First-principles data

HSE06 ΔSCF on r²SCAN geometries run on amorphous InGaZnO4 of low density (5.53 g/cm³), random atom, defect-free (remark: not checked against measurements; a learned potential made the glass) finished: Zn 2p core-level shift (CLS) averaged over the 13 sites with 4 O as bonded neighbours and referenced to the mean Zn binding energy in the defect-free film = 0.01 eV, Zn 2p core-level shift (CLS) averaged over the 3 sites with 5 O as bonded neighbours and referenced to the mean Zn binding energy in the defect-free film = -0.01 eV